| Crystal | Space group | measured | Functional | Formation energy from the elements [eV/atom] |
|---|---|---|---|---|
| ordered CdTe₀.₂S₀.₈ | I4̄m2 | - | r2SCAN+rVV10 | -0.71 |
| C1 Cd1 N2 | R3̄m | - | hybrid DFT (HSE06) | 0.09 |
| Ca2Au7Al3 | P-6m2 | - | DFT (r2SCAN) | -0.52 |
| skutterudite Rh₂Ge₃Se₃ | - | - | DFT (r2SCAN) | -0.55 |
| CaSeO3 | Pnma | - | DFT (r2SCAN) | -2.02 |
| zirconium niobium germanide (Zr₃Nb₂Ge₃) | P6₃/mcm | - | DFT (r2SCAN) | -0.80 |
| PbGa2Te2Se2 | Cccm | - | r2SCAN+rVV10 | -0.54 |
| copper gallium oxide (CuGaO₃) | R3̄ | - | r2SCAN+U | -1.30 |
| rock-salt MgSe | Fm3̄m | formation enthalpy = -272 kJ/mol (NaCl type (B1), 298 K) | HSEsol | -1.44 |
| Er₁₁Ir₄Tl₉ intermetallic | Cmmm | - | DFT (r2SCAN) | -0.64 |
| orthorhombic PdS₂ | - | formation enthalpy = -78.211 kJ/mol (298 K) | r2SCAN+rVV10 | -0.34 |
| Mn₁₂Os₁₇ intermetallic | I4̄3m | - | DFT (r2SCAN) | 0.10 |
| NiV4S8 | C2/m | - | DFT (r2SCAN) | -1.03 |
| LaPtAl₃ intermetallic | I4mm | - | DFT (r2SCAN) | -0.92 |
| Fe7Ga | I4/mmm | - | DFT (r2SCAN) | -0.06 |
| Cu2 Ge1 Se1 Te2 | Cmc2₁ | - | HSE06+D3 | -0.14 |
| MgNi3O6 | P-1 | - | DFT (r2SCAN) | -1.39 |
| Cr2Mn3Ga | P4/mmm | - | DFT (r2SCAN) | -0.06 |
| aluminum nitride (AlN) | F4̄3m | AlN (hexagonal, P63mc): formation enthalpy = -318 kJ/mol (298.15 K) | DFT (r2SCAN) | -1.62 |
| Be1 Cu2 Ge1 Te4 | I4̄ | - | r2SCAN+rVV10 | -0.19 |
| Sc₂OsPd intermetallic | Fm3̄m | - | r2SCAN+rVV10 | -0.71 |
| Sb2 Sc3 Se1 | C2/m | - | r2SCAN+rVV10 | -1.36 |
| strontium vanadium oxide (SrV₂O₅) | Pmmn | - | DFT (r2SCAN) | -2.93 |
| GdAu intermetallic | Cmcm | - | DFT (r2SCAN) | -0.88 |
| ordered CdTe₀.₂₅Se₀.₇₅ | Pmm2 | - | B3LYP | -0.76 |
| hafnium palladium silicide (HfPdSi) | Pnma | - | DFT (r2SCAN) | -0.99 |
| ScRu₂Al intermetallic | P4/mmm | - | DFT (r2SCAN) | -0.63 |
| Bi3 Sb1 Se6 | R3m | - | r2SCAN+rVV10 | -0.39 |
| Fe2Rh5Ge | P4/mmm | - | DFT (r2SCAN) | -0.21 |
| barium titanium oxide (Ba₄Ti₃O₁₀) | Fmm2 | - | DFT (r2SCAN) | -3.37 |
| ilmenite-type TlSbO₃ | - | - | r2SCAN+rVV10 | -1.43 |
| holmium platinum antimonide (HoPtSb) | F4̄3m | - | r2SCAN+rVV10 | -1.37 |